First-principles data

Formula	Symmetry	Functional	Density of states N(E) averaged over approximately EF ± 0.2 eV [states/eV per atom]	Degree of spin polarisation around EF [%]	Highest spin magnetic moment among all atomic sites [μ_B]
Ru-Pd-Co compound RuPd3Co2	P3m1	rSCAN	1.249	-21.58	2.238